Computed values

[DFT (r2SCAN)] fluorine impurity at the CSL Σ5 (310)[001] symmetric tilt boundary in fcc copper, solute on the roomiest Cu site, 0.81 nm² of boundary per solute atom (remark: this method missed its lab check): segregation energy from substitutional solution in bulk copper (negative when the solute is bound) = -0.52 eV